Task: estimate the DFT (PBE) result for a neutral aluminum-on-indium antisite (Al(In)) (site 1 of 2) in ordered In₀.₅Ga₀.₂₅Al₀.₂₅N [#8] (32-atom cell, chemical potentials of the pure elements).
Answer: formation energy -2.73 eV